- AlMn (space group Pm-3m, cubic), (111)-plane biaxial strain: +2%, cell clamped out of plane: SCAN+rVV10 average DOS within approximately ±0.2 eV of the Fermi level 0.512 states/eV per atom, Fermi-surface average of vF 5.195 10⁵ m/s, spin polarization around the Fermi energy -48.55 %, maximum local spin moment 3.405 μB, energy relative to the unstrained structure 13.31 meV per atom, mean in-plane normal stress in the tension-positive convention 6.931 GPa; vs observed: unstrained AlMn (τ, P4/mmm): ordered moment = 1.94 μB (for Mn)
- TaZrN2 (space group P-62m), on the lattice of TaNbN2: hybrid DFT (HSE06) average DOS within approximately ±0.4 eV of the Fermi level 0.380 states/eV per atom